Computed values

r2SCAN+rVV10 run on Si(001)/SiO2 interface, Si dangling bond (backed by three Si, a centre of the Pb family) near the interface, 0.9 Å into the Si from interface 1, total charge 0, reaction: Si• + H2 → Si-H + H (remark: one path at one site in one model; the same calculation in HSE06 missed its lab check) finished: reaction energy at infinite separation of reactants and products = 1.14 eV
HISS run on Ga dangling bond backed by two As atoms and one O atom near the Al2O3 interface with the cation-terminated (001) face of In0.5Ga0.5As, 0.5 Å into the In0.5Ga0.5As from interface 2, the lower cation-terminated (001) face of In0.5Ga0.5As against Al2O3, total charge 0, reaction: Ga• + HF → Ga-F + H (remark: one path at one site in one model; not checked against measurements) finished: reaction energy at infinite separation of reactants and products = 0.36 eV
HISS run on Si-centred dangling bond with mixed Si₂Ge back-bonding in HfO2/SiO2/Si0.75Ge0.25(001) strained to Si, 0.4 Å into the Si0.75Ge0.25 from interface 1, the upper (001) face of Si0.75Ge0.25 against SiO2, total charge 0, reaction: Si• + HF → Si-F + H (remark: one path at one site in one model; not checked against measurements) finished: reaction energy at infinite separation of reactants and products = 0.16 eV
r2SCAN run on threefold-coordinated Si atom with one dangling bond and three Si neighbours, near the interface between HfO2 and Si(001), 0.7 Å into the Si from interface 2, the lower (001) face of Si against HfO2, total charge 0, reaction: Si• + H2 → Si-H + H (remark: one path at one site in one model; the same calculation in HSE06 missed its lab check) finished: reaction energy at infinite separation of reactants and products = 1.23 eV
LC-ωPBE run on dangling bond on an N atom bonded to three Ga, near Si3N4/polar-GaN interfaces, 0.9 Å into the GaN from interface 2, the N face, (000-1), of GaN against Si3N4, total charge 0, reaction: N• + H2 → N-H + H (remark: one path at one site in one model; not checked against measurements) finished: reaction energy at infinite separation of reactants and products = -0.37 eV
HISS run on a Si dangling bond (backed by one Ge, one O and one Si) near the interface of HfO2/SiO2 on Si0.5Ge0.5(001) strained to Si, 0.4 Å into the Si0.5Ge0.5 from interface 4, the lower (001) face of Si0.5Ge0.5 against SiO2, total charge 0, reaction: Si• + H2 → Si-H + H (remark: one path at one site in one model; the same calculation in HSE06 missed its lab check) finished: reaction energy at infinite separation of reactants and products = 0.81 eV
HISS run on As dangling bond (backed by three Ga) near the interface of HfO2 on GaAs(110), 1.2 Å into the GaAs from interface 2, the lower (110) face of GaAs against HfO2, total charge 0, reaction: As• + H2 → As-H + H (remark: one path at one site in one model; the dangling bond's spin starts on another atom; not checked against measurements) finished: reaction energy at infinite separation of reactants and products = 1.45 eV
RPBE run on an N dangling bond (backed by two Ga and one Al) near the interface of Si3N4 on the polar faces of Al0.25Ga0.75N, 0.9 Å into the Al0.25Ga0.75N from interface 2, the N face, (000-1), of Al0.25Ga0.75N against Si3N4, total charge 0, reaction: N• + H2 → N-H + H (remark: one path at one site in one model; not checked against measurements) finished: reaction energy at infinite separation of reactants and products = 0.00 eV